ZnPtSc [Cmcm]
functional: phonons alone in r2SCAN, at 300 K
mean free path of conduction electrons at room temperature with the r2SCAN meta-GGA: 9.8 nm